Simulation summary

ordered PtAs0.5P1.5 (space group P21, no. 4); PBEsol; electron effective mass 0.19 mₑ
La2AuNi2 (space group Immm); PBEsol; longitudinal sound velocity v_l (polycrystalline) 3.330 km/s; polycrystalline transverse sound velocity 1.247 km/s; Debye temperature from elastic constants 155.1 K
Heusler FeCo2Ga, +2.4% biaxial strain in (001), no Poisson relaxation; r2SCAN (remark: without LO-TO splitting); ω_max(Γ) 244 cm⁻¹
V2CrMoPt8 (space group Fmmm, no. 69); LDA (remark: not the ground state; doubtful: it includes the strain energy of another functional's geometry); formation enthalpy -0.4 eV atom⁻¹
ordered Mg0.75Zn0.25S0.5Se0.5 (space group R3m, no. 160); GW (G0W0@HSE06); calculated minimum direct band gap 4.120 eV
Pd6AgAu3Sb2 (space group Cm, no. 8); r2SCAN (remark: doubtful: it relaxed to a cell whose proportions differ from the given one's by over 8%); mean density of states in a window of roughly ±0.4 eV centred on E_F 0.399 states/eV per atom; Voigt–Reuss–Hill shear modulus 24.63 GPa; E_Hill 69.77 GPa; polycrystalline Poisson's ratio ν (Hill average) 0.416; longitudinal sound velocity v_l (polycrystalline) 3.639 km/s; polycrystalline transverse sound velocity 1.379 km/s
ScGaF6 (space group R-3, no. 148); r2SCAN (remark: doubtful); hole effective mass m_h* harmonically averaged over directions 7.942 mₑ
Ti4C3 (space group I4/mmm); MS1 (remark: doubtful: it includes the strain energy of another functional's geometry); formation enthalpy -0.8 eV atom⁻¹